compound; system; functional; remark; ¹¹⁵In C_Q [MHz]; electric field gradient asymmetry parameter
amorphous phase of InGaZnO4 (3 K/ps quench); "In atom (bonded to 5 O; to 4 O without the defect; 3.47 Å from the defect) at an O vacancy (charge 0; the missing O was bonded to 3 Ga; nearest metals Ga at 1.7 Å, Ga at 1.9 Å, Ga at 2.4 Å, Ga at 2.8 Å and Zn at 3.3 Å)"; r²SCAN; "such values missed their lab check, which had only other elements; a learned potential made the glass"; 153; 0.22